Computed values

We ran r2SCAN, against HSE06's band edges on V on Lu's site in Lu2Mo3O12 (Pbcn) and found that its donor level below the CBM is 2.68 eV, its energy separation between the deepest defect level and the nearest band edge is 2.68 eV and its defect acceptor level above the valence band edge is 4.25 eV.

We ran DFT (r2SCAN) on a (210) slab of orthorhombic zinc silicon nitride (Pna21) and found that its specific surface energy is 2.23 J m⁻².

When Sc4N3 (R-3m) is calculated with DFT (r2SCAN), the K_0 is 144 GPa.

We ran DFT (PBEsol) on a (100) slab of murdochite-type MnNi6O8 (Fm-3m) and found that its specific surface energy is 1.02 J m⁻².

We ran DFT (r2SCAN) on cubic ZnNbTi2 (Fm-3m) and found that its K_0 is 107 GPa.

We ran r2SCAN+rVV10 on hexagonal Ga3Y10Si3 (P-62m) and found that its V/N is 25.4 A^3/atom.

When Zn2SnO4 (P4322) is calculated with hybrid DFT (HSE06), the calculated energy gap is 3.26 eV.

When tetragonal HfBaN2 (P4/nmm) is calculated with the study of doping limits (r2SCAN, against HSE06's band edges), the n-type Fermi-level limit below E_C is -0.84 eV, the E_pin(p-type) − E_VBM is 0.33 eV and the larger of the n-type and p-type doping limits is 0.33 eV.

We ran r2SCAN+rVV10 on monoclinic In2BaSb4 (P21/c) and found that its ⟨γ⟩_Wulff is 0.47 J m⁻², its proportion of the equilibrium particle surface occupied by the dominant facet type is 15 %, its Wulff shape flatness is 1.4, its elongation of the equilibrium crystal habit is 1.02, its sphericity of the Wulff shape is 0.933 and its energy of formation for a particle 5 nanometres in size is -0.275 eV atom⁻¹.

When Sr3Zn4Ga4 (Immm) is calculated with DFT (r2SCAN), the K_0 is 50 GPa.

When orthorhombic Al9Pt4Sc11 (Cmmm) is calculated with DFT (r2SCAN), the calculated density is 5.53 g/cm3, the energy relative to competing phases is 5 meV per atom, the cohesive energy is 4.97 eV atom⁻¹ and the total density of states (TDOS) at E_F is 0.43 per eV per atom.

We ran r2SCAN+rVV10 on a (102) slab of tetragonal BeCu2SiTe4 (I-42m) and found that its specific surface energy is 0.54 J m⁻².

We ran DFT (PBEsol) on perovskite lanthanum indium oxide and found that its K_0 is 154 GPa.

When La8Te2S2I5 (P-3m1) is calculated with r2SCAN+rVV10, the magnetic moment per atom is 0.00 μB per atom.

We ran DFT (r2SCAN) on monoclinic MnNaF4 (P21/c) (remark: the magnetic order is undecided) and found that its magnetic moment per atom is 0.67 μB per atom.

When triclinic Nb9IrS20 (P-1) is calculated with r2SCAN+rVV10, the V/N is 19.6 A^3/atom.

When Ca4FeZr4Ge7O28 (P1) is calculated with DFT (r2SCAN), the shear modulus is 47 GPa and the Young's modulus is 124 GPa.

We ran DFT (r2SCAN) on a (101) slab of orthorhombic SnPdLa (Pnma) and found that its non-dissociative H2O adsorption energy with the r2SCAN functional is -0.96 eV.

When tetragonal ordered Cd0.5Zn0.5Se (P-4m2) is calculated with HSEsol, the V/N is 25.0 A^3/atom.

When monoclinic Ga2Se5 (C2/m) is calculated with HSE06+D3, the V/N is 23.3 A^3/atom.

When Ga2Al4O9 (C2/m) is calculated with DFT (r2SCAN), the enthalpy of formation is -2.89 eV atom⁻¹.

When a (11-20) slab of hexagonal Sn3AlZr5 (P63/mcm) is calculated with DFT (r2SCAN), the specific surface energy is 1.66 J m⁻².

We ran DFT (r2SCAN) on Ti5In2Al (I4/mmm) and found that its calculated density is 5.71 g/cm3, its energy relative to competing phases is 9 meV per atom, its cohesive energy is 4.24 eV atom⁻¹ and its total density of states (TDOS) at E_F is 0.81 per eV per atom.

We ran r2SCAN+rVV10 on orthorhombic Hf4BN2 (Cmcm) and found that its calculated density is 13.23 g/cm3, its energy relative to competing phases is 55 meV per atom, its cohesive energy is 7.48 eV atom⁻¹ and its total density of states (TDOS) at E_F is 0.28 per eV per atom.